Computed values

## isolated slab with 8 metal-atom layers built from bulk ferroelectric Pca21 Hf0.5Zr0.5O2 in the (101) orientation, polar axis c, Hf and Zr in alternate planes, with 2 × (OH⁻ added on the positive face and H⁺ added on the negative face) per 37 Å² cell
r2SCAN+rVV10 results
remark: not checked against measurements; includes the effect of the field from its faces' net charge; the bare film is only metastable; it may have no barrier to the lower form; only metastable
energy change from the bare film (per pair of charges put on the faces, taking up H2O, negative if favorable): -2.036 eV